[DD-PBE0 on HSE06 geometries] cubic GaP, point defect Nb(Ga), charge +1, spin 1/2, about D2d symmetry, nucleus: P with 4 Ga at 2.35 to 2.37 Å, 5.94 Å from the atom with the most spin, mean of 4 alike (remark: the isotropic part lacks core polarization): isotropic ³¹P hyperfine coupling constant = -1.08 MHz, axial hyperfine parameter b of phosphorus-31 (with A∥ = a + 2b) = -0.68 MHz
[hybrid DFT (HSE06)] zinc-blende InP (F-43m), P on In's site next to Si on In's site, charge +2, spin 1/2, about Cs symmetry, nucleus: P with 1 P at 2.25 Å and 3 In at 2.63 to 2.66 Å, 4.29 Å from the atom with the most spin (remark: the isotropic part lacks core polarization): isotropic ³¹P hyperfine coupling constant = 68.7 MHz, axial hyperfine parameter b of phosphorus-31 (with A∥ = a + 2b) = 23.2 MHz